DFT results

r²SCAN+rVV10 run on Y8Sb3AsTe4 (space group R-3m) finished: width of hyperbolic range = 0.00 eV, mean interband ε2 from 800 to 2500 nm = 4.3